Task: estimate the r²SCAN+rVV10 result for a surface Si atom (bonded to 4 Ni, and to S of the adsorbate; level with the adsorbate-free surface's top heavy atom) beside reacted EtSH (split into C2H5S (on Si) and H (on Si)) on bare (010) surface of NiSi (space group Pnma, b < a and b < c) (surface coverage 0.89 nm⁻²) (remark: the thin slab distorts; the surface is metastable, as it has a lower form; other products may be lower).
Answer: minimum bond distance r_min(Si–Ni) 2.27 Å, longest Si–Ni bond length 2.34 Å and Si(surface)-S(adsorbate) bond distance 2.32 Å